Simulation summary

hexagonal GeC [P-6m2] / GFN1-xTB (tight binding) / computed VBM–CBM gap 0.00 eV
TiAlH6 [R-3], on the lattice of CrAlH6 / PBEsol+SOC / computed VBM–CBM gap 0.00 eV
orthorhombic PtMoNb<sub>2</sub> [Immm] / rev-vdW-DF2 / computed VBM–CBM gap 0.00 eV
monoclinic ScLiSTe [Cc] / PBEsol / computed VBM–CBM gap 1.64 eV